Computed values

According to r²SCAN, C₃H₆N₁₀Se₃ (P1) (under 2 GPa pressure) has a calculated bandgap of 0.26 eV. According to GGA-PBEsol, Mg₃Se₂SnTe₂ (R3m) has a calculated bandgap of 0.26 eV. At the optB88-vdW level, PdPtSn2S6 (Cm) shows a calculated bandgap of 0.90 eV. At the HSE12 level, C₄GeSi₃ (Cm) (Cm ordered phase, 38% dissimilar pairs) shows a calculated bandgap of 3.37 eV.